Calculations on the reaction AlH3(N(CH3)3)* → AlH3* + N(CH3)3* on W(110) with rev-vdW-DF2 (remark: this method puts whole depositions too far uphill) yield an energy of reaction with all species adsorbed separately of 0.52 eV.

With r2SCAN+rVV10//rev-vdW-DF2, we obtain for metal–ligand bond cleavage on Rh(111) (Rh(cyclo[C(CHCH3)CHCHCHCH])(chd)* → Rh(chd)* + cyclo[C(CHCH3)CHCHCHCH]*) (chd: 1,3-cyclohexadiene) (remark: this method puts whole depositions too far uphill; the slab's lower magnetic state isn't used) an energy of reaction with all species adsorbed separately of -0.34 eV.

Calculations on CHOH* dissociation to HCO* + H* at the (111) surface of copper with rev-vdW-DF2 (remark: not checked against measurements) yield an energy of reaction with all species adsorbed separately of -0.18 eV.

Calculations on the reaction H2* → 2 H* on Ru(10-15) with optB88-vdW//rev-vdW-DF2 (remark: not checked against measurements) yield an energy of reaction with all species adsorbed separately of -0.67 eV.